{"formula": "Hg3CaSr2", "sg": "P-3m1", "xc": "PBE", "remark": "doubtful: it includes the strain energy of another functional's geometry", "formation energy referenced to the Pm-3m phases of SrHg and CaHg [meV atom⁻¹]": 11.05}